Simulation summary

Task: estimate the HSE06 result for the (010) surface of Zr5C4N in Immm (9.3 Å film) (remark: doubtful: it includes the strain energy of another functional's geometry).
Answer: surface energy σ 1.7 J m-2

Q: What does PBEsol give for a lithium-for-copper substitution in orthorhombic Al3CuRh4 in Pmmm, no. 47 (site fraction 1/4)?
A: The density of states within about 0.4 eV of the Fermi energy is 0.385 states/eV per atom.

Q: What does r2SCAN+D3(BJ) give for a two-dimensional crystal of monoclinic SSeSn in C2/c, no. 15 (1 monolayer)?
A: The cleavage energy Ecl is 0.3 J m-2.

Q: What does PBEsol give for K substituting for Sr in SrZnF5 in C2/c (1 in 4) (remark: doubtful: the average over energy may be far from the value at the Fermi level itself, and can even change the other way)?
A: The density of states within about 0.4 eV of the Fermi energy is 0.998 states/eV per atom.

Task: estimate the WC result for a neutral vacancy on the mercury sublattice (site 1 of 7) in monoclinic Hg7Se3Te4 in Cm, no. 8 (42-atom supercell, elemental reference states) (remark: doubtful: it includes the strain energy of another functional's geometry).
Answer: energy of formation 2.0 eV

Q: What does PBEsol give for the (010) surface plane of orthorhombic YbBr2 (ytterbium dibromide) in Pnnm, no. 58 (10.2 Å thick film) (remark: 4f levels left out)?
A: The ionisation energy is 7.4 eV.

Q: What does PET-OMat-S (machine-learned potential) give for LaFe2C2 in Fddd?
A: The Voigt–Reuss–Hill shear modulus is 74.85 GPa, the Hill Young's modulus EH is 198.9 GPa, the isotropic Poisson ratio (VRH) is 0.329, the longitudinal wave velocity of the polycrystalline aggregate is 6.214 km s⁻¹, the aggregate shear-wave velocity VS is 3.138 km s⁻¹ and the ΘD (elastic) is 457.5 K.

Q: What does HSE06 give for trigonal Mn2NiO8 in P-3, no. 147?
A: The calculated electronic band gap is 1.9 eV.

Q: What does HSE06 give for Cd substituting for In in InB4P5 in Imm2 (1 in 5)?
A: The density of states within about 0.4 eV of the Fermi energy is 0.077 states/eV per atom.

Q: What does HSE06 give for trigonal Ag3Co4Ir in P3m1, no. 156 (remark: doubtful: it includes the strain energy of another functional's geometry)?
A: The E_f is 0.1 eV/atom.

Q: What does r2SCAN+rVV10 give for a neutral hydrogen interstitial in tetragonal NiRh2Ta in P4/mmm, no. 123 (32-atom supercell, elemental reference states) (remark: doubtful: it includes the strain energy of another functional's geometry)?
A: The energy of formation is -0.1 eV.

Q: What does PBEsol give for the (100) tetragonal MgNi2Si2 surface in I4/mmm, no. 139 (7.6 Å thick film)?
A: The density of states within about 0.2 eV of the Fermi energy is 0.502 states/eV per atom.

Q: What does HSE06 give for the (110) surface of YRhPdZn in F-43m (4.5 Å film)?
A: The density of states within about 0.2 eV of the Fermi energy is 0.330 states/eV per atom.

Q: What does sX-LDA give for the (0001) hexagonal AcAt3 surface in P63/m, no. 176 (4.9 Å thick film)?
A: The ionisation energy is 7.3 eV.

Task: estimate the PBEsol result for a neutral platinum-on-niobium antisite defect in rhombohedral Mn3Nb2Pt in R-3m, no. 166 (24-atom supercell, elemental reference states).
Answer: energy of formation 0.3 eV

Q: What does vdW-DF give for a neutral Al-on-Ir antisite in Ir2RhAl3 in P4/mmm (24-atom cell, from the pure elements) (remark: doubtful: it includes the strain energy of another functional's geometry)?
A: The energy of formation is 2.7 eV.

Q: What does HSE06 give for a chlorine-for-sulfur substitution (site 2 of 2) in monoclinic AsGaS2Y4 in P2/m, no. 10 (site fraction 1/8)?
A: The density of states within about 0.4 eV of the Fermi energy is 0.223 states/eV per atom.

Q: What does HSE03 give for an indium-for-silver substitution in triclinic Ag2Mg13 in P-1, no. 2 (site fraction 1/6)?
A: The density of states within about 0.4 eV of the Fermi energy is 0.331 states/eV per atom.

Task: estimate the LDA result for the (11-20) hexagonal Co2Ge2Ni surface in P-6m2, no. 187 (7.7 Å thick film) (remark: not the ground state).
Answer: density of states within about 0.2 eV of the Fermi energy 1.046 states/eV per atom, spin polarization around the Fermi energy -36.36 % and largest atomic spin magnetic moment 0.882 μ_B

Task: estimate the PBEsol result for Au substituting for Pd in Ca3PdAg2 in P4/mmm (1 in 4).
Answer: density of states within about 0.4 eV of the Fermi energy 0.573 states/eV per atom

Task: estimate the r2SCAN+rVV10 result for a selenium-for-bismuth substitution in trigonal BiGaHRb in P3m1, no. 156 (site fraction 1/9) (remark: doubtful).
Answer: energy of substitution -0.7 eV

Q: What does LDA give for the (100) surface of CsAgCl2 in P4/nmm (9.9 Å film)?
A: The CBM depth below vacuum is 2.9 eV.

Q: What does HSE06 give for the (100) surface of V3Mo8 in C2/m (9.4 Å film)?
A: The density of states within about 0.2 eV of the Fermi energy is 0.580 states/eV per atom.

Q: What does PBEsol give for F substituting for N in InN in F-43m (1 in 16)?
A: The calculated gap between the highest occupied and lowest unoccupied levels is 0.000 eV.

Q: What does r²SCAN give for the (11-20) rhombohedral C3Hf2Ta2 surface in R3m, no. 160 (6.4 Å thick film)?
A: The calculated electronic band gap is 0.0 eV.

Task: estimate the LDA result for the (001) monoclinic AgGaOS surface in P21/c, no. 14 (11.6 Å thick film) (remark: doubtful: it includes the strain energy of another functional's geometry).
Answer: surface energy σ 0.6 J m-2

Q: What does HSE06 give for monoclinic Fe4MnNi2Pt in Cm, no. 8?
A: The calculated electronic band gap is 0.0 eV.

Q: What does PBEsol give for a calcium-for-scandium substitution (next to 5 Cl and 1 Co) in rhombohedral Cl12CoSc7 in R-3, no. 148 (site fraction 1/14)?
A: The net spin magnetic moment per cell is 1 μ_B and the largest atomic spin magnetic moment is 0.111 μ_B.

Task: estimate the HSEsol+SOC result for a lead-for-niobium substitution (site 2 of 2) in α-niobium subcarbide in Pnma, no. 62 (site fraction 1/16).
Answer: density of states within about 0.4 eV of the Fermi energy 0.274 states/eV per atom

Q: What does optB88-vdW give for the (010) monoclinic BrClHTl surface in Cm, no. 8 (12.5 Å thick film)?
A: The CBM depth below vacuum is 2.5 eV.

Q: What does PBEsol+DMFT give for a neutral carbon interstitial in tetragonal Mo2V in I4/mmm, no. 139 (cell size N_atoms = 27)?
A: The largest long-lived d-shell local moment in the paramagnetic state is 0.126 μ_B and the max. d-shell μ_inst is 1.825 μ_B.

Task: estimate the r²SCAN result for tetragonal Au2Ca2La in P4/mbm, no. 127.
Answer: lattice parameter a 7.943 angstrom, c-axis lattice parameter 4.423 angstrom, density 7.294 g/cm³, mean nearest-neighbor separation 3.091 angstrom and minimum atomic pair distance r_min 2.960 angstrom